DFT results

Q: What does r2SCAN meta-GGA give for nickeline (nickel monoarsenide) [P63/mmc, No. 194] (input structure in space group P63/mmc) (remark: doubtful: it includes the strain energy of another functional's geometry)?
A: The ΔE relative to Cmc21 is 3.22 meV per atom.

Task: estimate the rev-vdW-DF2 result for α-tin(II) oxide (input structure in space group P4/nmm).
Answer: ΔE relative to Cmc21 -118.7 meV per atom

Task: estimate the rev-vdW-DF2 result for HBr [I4mm].
Answer: ΔE relative to Cmc21 40.99 meV per atom

Q: What does DFT (PBE) give for Al2O3 (aluminum(III) oxide) [R-3, No. 148] (remark: doubtful: it includes the strain energy of another functional's geometry)?
A: The ΔE relative to Cmc21 is 8.29 meV per atom.